Formula & System & Theory & Remark & Result \\
\hline
the reaction SiH3Cl* → SiH3* + Cl* on Si-terminated TaSi2(10-12) precovered with 7.9 CH3 per nm² & 1.53 nm² cell & harmonic transition-state theory on rev-vdW-DF2 & this method missed its lab check on clean surfaces' barriers; the surface itself rearranges; an adsorbed state may be short-lived; it may split as it lands; the layer has a lower arrangement that the search missed; the barrier may be far too high, as the path may not begin at the reactant's lowest pose; the saddle has no imaginary mode on a rigid slab; further bonds break past the saddle & base-10 logarithm of the forward reaction rate constant in s⁻¹ at 200 °C 3.1; base-10 logarithm of the forward reaction rate constant in s⁻¹ at 300 °C 4.7; base-10 logarithm of the forward reaction rate constant in s⁻¹ at 400 °C 5.9 \\
dissociation of adsorbed Rh(CF$_3$C(O)CC(CF$_3$)O)(CO)$_2$ into adsorbed Rh(CO)$_2$ and adsorbed CF$_3$C(O)CC(CF$_3$)O on Rh(111) & - & harmonic transition-state theory on RPBE//rev-vdW-DF2 & the saddle has no imaginary mode on a rigid slab; the barrier may be far too high, as the path may not begin at the reactant's lowest pose & base-10 logarithm of the forward reaction rate constant in s⁻¹ at 200 °C 11.3; base-10 logarithm of the forward reaction rate constant in s⁻¹ at 300 °C 11.6; base-10 logarithm of the forward reaction rate constant in s⁻¹ at 400 °C 11.8 \\
reaction Mo(PhEt)2* → Mo(PhEt)* + PhEt* on Mo(321) & PhEt: ethylbenzene & harmonic transition-state theory on RPBE//rev-vdW-DF2 & an adsorbate's ring lies on the surface, and has nearly left its metal; the barrier may be too low, as DFT didn't follow the whole path & base-10 logarithm of the forward reaction rate constant in s⁻¹ at 200 °C 9.9; base-10 logarithm of the forward reaction rate constant in s⁻¹ at 300 °C 10.5; base-10 logarithm of the forward reaction rate constant in s⁻¹ at 400 °C 10.9; lg(k$_{rev}$/s⁻¹) at 300 °C, site-normalised, unit coverages 10.0 \\
*Hf(NH$_2$)I$_4$ → *Hf(NH$_2$)I$_3$ + *I on the Hf/N-terminated HfN(100) facet & - & harmonic transition-state theory on optB88-vdW//rev-vdW-DF2 & the same calculation in rev-vdW-DF2 missed its lab check on barriers & base-10 logarithm of the forward reaction rate constant in s⁻¹ at 200 °C 10.0; base-10 logarithm of the forward reaction rate constant in s⁻¹ at 300 °C 10.5; base-10 logarithm of the forward reaction rate constant in s⁻¹ at 400 °C 10.8; lg(k$_{rev}$/s⁻¹) at 300 °C, site-normalised, unit coverages 2.4 \\